With r²SCAN+rVV10, we obtain for CdPb$_{4}$STe$_{4}$ (space group R-3m, #166) (+1% uniaxial strain along [1-100]) a V/N of 31 Å^3/atom.